## α-cristobalite SiO2(101) with 4.9 single silanols per nm², band of the antisymmetric Si-O stretch of O bonded to two Si (one mode per cell) at the reacting site after the step O-H* + SiMe2(NMe2)2 → O-SiMe(NMe2)2* + CH4, 1.6 nm² cell
DFT-PBEsol results
remark: the product may have lower forms
mean length of the stretching bonds: 1.627 Å

## pristine Ir(111), C atom (in C5H7O2; bonded to H and 2 C, and to Ir of the surface) of the adsorbed product of the step Cu(acac)2 → Cu(acac)* + acac*, adsorbed at a surface density of 0.98 × 10¹⁴ per cm²
PBEsol ΔSCF on r2SCAN+rVV10 geometries results
remark: not checked against measurements; the product may have lower forms
core-level C 1s binding-energy shift (relative to C bonded to 4 H in gaseous CH4, after adding the adsorbate-free surface's work function): -0.92 eV

## gas-phase dissociative ionization e⁻ + YCp2(SH) → YCp2⁺ + SH + 2 e⁻
r2SCAN-D4//ωB97X-D3(BJ) results
remark: not checked against measurements
thermochemical threshold energy at 0 K: 8.99 eV

## clean NiSi(010) (Pnma setting, b the shortest axis), F atom (bonded to Si of the surface) of reacted TaF5 (split into F4Ta (on Si) and F (on Si)), adsorbed at a surface density of 0.89 × 10¹⁴ per cm²
r2SCAN+rVV10 results
remark: the thin slab distorts; the surface is metastable, as it has a lower form; other products may be lower
bond length F-Si (to the surface): 1.62 Å
height above the adsorbate-free surface's top heavy atom: 1.6 Å

## reaction Co(Me-amd)2* + O* → Co(Me-amd)* + CH3NC(CH3)(O)NCH3* on Co(0001), Me-amd: N,N'-dimethylacetamidinate
harmonic transition-state theory on r2SCAN+rVV10//rev-vdW-DF2 results
remark: the same calculation in rev-vdW-DF2 missed its lab check on barriers; its magnetic state may differ from rev-vdW-DF2's; the saddle has no imaginary mode on a rigid slab; the barrier may be too low, as DFT didn't follow the whole path; DFT didn't follow the whole path
log10 of the forward rate constant in s⁻¹ (200 °C, per site at unit coverages): 0.6
log10 of the forward rate constant in s⁻¹ (300 °C, per site at unit coverages): 2.9
log10 of the forward rate constant in s⁻¹ (400 °C, per site at unit coverages): 4.5

## wurtzite GaN (space group P63mc), As on N's site next to B on Ga's site, charge +4, C1 symmetry, local vibrational mode: the 3rd highest of 5 found about its light atoms, mostly of atoms other than the defect's B
DFT-r2SCAN results
remark: further local modes may be missing; may lie within the host's longitudinal optical band
share of the mode's kinetic energy (on an N 1.47 Å from the defect's B): 0.20
share of the mode's kinetic energy (on an N 1.44 Å from the defect's B): 0.17
share of the mode's kinetic energy (on the defect's B): 0.09
share of the mode's kinetic energy (on a nearby N, the higher in share of 2 such): 0.09
share of the mode's kinetic energy (on a nearby N, the lower in share of 2 such): 0.08

## MFM capacitor at V = 0 (film: Pca21 ZrO₂ (001), both electrodes: Mo (110)), 8 cation planes thick, bcc Mo strained to fit the film, abrupt single-domain model, polarization counted from cubic fluorite, with 1/2 O added for each outermost cation at its top interface, polarized away from the top interface, planes counted from the interface that the polarization points away from
r2SCAN+rVV10 results
remark: not checked against measurements
mean cation Bader charge in cation plane 7: 2.67 e
mean cation Bader charge in cation plane 8: 2.27 e

## V_O with added N near the a-Hf₀.₅Zr₀.₅O₂/a-SiO₂ interface, distance from interface 1 into the amorphous Hf₀.₅Zr₀.₅O₂: 1.2 Å
DFT-HSE06 results
remark: one site in one model
net spin moment (charge state 0): 1 μB
length of the N atom's shortest bond, to Hf (charge state 0): 2.140 Å
intrinsic atomic orbital (IAO) charge of the N atom (charge state 0): -0.69 e
largest Hirshfeld spin of one atom, on N (charge state 0): 0.75 μB

## vacancy on the Si site near the SiO₂-on-4H-SiC(11̄00) interface, 1.0 Å deep in the 4H-SiC at interface 1, bonded to 3 C atoms and 1 O atoms
DFT-HSE06 results
remark: one site in one model; its rebonding leaves an atom further out short of a bond
net spin moment (charge state -3): 1 μB
shortest distance across the vacancy, C-C (charge state -3): 3.27 Å
largest Hirshfeld spin of one atom, on C (charge state -3): 0.33 μB

## amorphous gallium zinc oxide with an atomic Ga:Zn ratio of 1:1, O atom (bonded to 1 Ga and 3 Zn; 2.62 Å from the defect) at an O vacancy holding one H (charge +1; as H on metal; the missing O was bonded to 1 Ga and 3 Zn; nearest metals Zn at 1.7 Å, Zn at 2.0 Å, Ga at 2.1 Å, Zn at 2.9 Å and Ga at 3.4 Å)
LAK on r2SCAN geometries results
remark: such values missed their lab check; a learned potential made the glass; the sign means little, as η is near 1
quadrupole coupling C_Q of ¹⁷O: -2.31 MHz

## cubic BN (F-43m) with C/(C+N) = 3.12% (2.7×10²¹ cm⁻³), ordered neutral dopants, r2SCAN lattice parameters of the pristine host, site symmetry -43m, spin-orbit coupling neglected
LAK on r2SCAN geometries results
remark: not checked against measurements; another form is close in energy, and other methods may prefer it
shift on doping of the lowest level into which the conduction band edge splits: 0.079 eV
spectral weight of the lowest level into which the conduction band edge splits: 67 %
shift on doping of the second-lowest level into which the conduction band edge splits: 0.185 eV
spectral weight of the second-lowest level into which the conduction band edge splits: 33 %

## H-covered 2×2 InP(001) surface, reaction GaCl3(g) + H* → GaCl2* + HCl(g) (exchange with a surface group; the molecule's Cl atom bonds to the surface group's H atom, and the rest of the molecule stays on the surface) at a surface P atom, 1 H/dimer, cell area 1.39 nm²
r2SCAN+rVV10 results
remark: not checked against measurements
adsorption energy before reaction (negative if bound): -1.90 eV
reaction energy (from the separated reactants to the separated products): 0.30 eV
reaction energy (from the separated reactants to the adsorbed products, before desorption): -0.08 eV
desorption energy of the gaseous product: 0.38 eV